crystal; case; functional; remark; quadrupole coupling C_Q of ¹⁷O [MHz]
amorphous oxide with a metal composition of In:Ga:Zn = 2:1:1; O atom (bonded to 3 In and 1 Zn at 1.92 to 2.28 Å), defect-free quenched configuration #1; LAK on r2SCAN geometries; "such values missed their lab check; a learned potential made the glass"; 1.67
a-InGaZnO₄ (low density, 5.24 g/cc); "O atom (bonded to 3 In; to 3 In and 1 Zn without the defect; 1.82 Å from the defect) at an O vacancy (charge +2; the missing O was bonded to 2 In and 1 Zn; nearest metals In at 2.0 Å, In at 2.1 Å, Zn at 2.3 Å, Ga at 3.1 Å and Zn at 3.2 Å)"; HSE06 on r2SCAN geometries; "such values missed their lab check; a learned potential made the glass; includes a lasting rearrangement of the glass"; 5.15